Crystal & Space group & Theory & Magnitude of C$_Q$(Sr) [MHz] & Maximum strontium nuclear quadrupole resonance (NQR) frequency [MHz] & V$_{zz}$(As) [×10²¹ V/m²] & Electric field gradient asymmetry η at the arsenic nucleus & Magnitude of C$_Q$(As) [MHz] & Maximum arsenic nuclear quadrupole resonance (NQR) frequency [MHz] \\
\hline
As$_2$Ba$_2$O$_8$Sr & R-3m, no. 166 & r2SCAN & 71.0 & 11.8 & -1.98 & 0.00 & 14.9 & 7.44 \\